Computed values

- orthorhombic NbV5W6 (space group Immm, No. 71): r2SCAN 4d orbital population per Nb atom (occupied states) 4.4, normalized first moment of the occupied Nb 4d projected density of states about E_F -2.35 eV, 3d orbital population per V atom (occupied states) 3.9, normalized first moment of the occupied V 3d projected density of states about E_F -1.58 eV, 5d orbital population per W atom (occupied states) 5.0, normalized first moment of the occupied W 5d projected density of states about E_F -2.15 eV
- orthorhombic LaRhBi (space group Pnma, No. 62): r2SCAN 5d orbital population per La atom (occupied states) 2.1, normalized first moment of the occupied La 5d projected density of states about E_F -2.22 eV, 4f orbital population per La atom (occupied states) 0.2, normalized first moment of the occupied La 4f projected density of states about E_F -1.52 eV, 4d orbital population per Rh atom (occupied states) 8.5, normalized first moment of the occupied Rh 4d projected density of states about E_F -1.98 eV
- triclinic Ag5Zn2In2 (space group P-1, No. 2): r2SCAN 4d orbital population per Ag atom (occupied states) 9.8, normalized first moment of the occupied Ag 4d projected density of states about E_F -5.26 eV, 3d orbital population per Zn atom (occupied states) 10, normalized first moment of the occupied Zn 3d projected density of states about E_F -7.82 eV, 5s orbital population per In atom (occupied states) 1.3, normalized first moment of the occupied In 5s projected density of states about E_F -6.03 eV
- monoclinic La3Ru2Ga4 (space group C2/m, No. 12): r2SCAN 4s orbital population per Ga atom (occupied states) 1.1, normalized first moment of the occupied Ga 4s projected density of states about E_F -6.38 eV, 4p orbital population per Ga atom (occupied states) 2.0, normalized first moment of the occupied Ga 4p projected density of states about E_F -2.14 eV